Computed values

Calculations on Mg4Rh3Ir in No. 166 with optB88-vdW yield a near-Fermi-level density of states (DOS, window half-width ≈ 0.2 eV) of 0.711 states/eV per atom. With DFT-r2SCAN, we obtain for TiV2Sb in No. 40 (fixed TiNb2Sb cell) a near-Fermi-level density of states (DOS, window half-width ≈ 0.2 eV) of 1.372 states/eV per atom. With AM05, we obtain for Ba2Zn2SnAs in No. 187 (fixed Ba2Au2SnAs cell) a near-Fermi-level density of states (DOS, window half-width ≈ 0.2 eV) of 0.743 states/eV per atom. With AM05, we obtain for Ti3Mg5 in Pmmm a near-Fermi-level density of states (DOS, window half-width ≈ 0.2 eV) of 1.068 states/eV per atom, a spin polarization near the Fermi level of -12.42 % and a largest local spin magnetic moment μ_spin of 0.568 μ_B.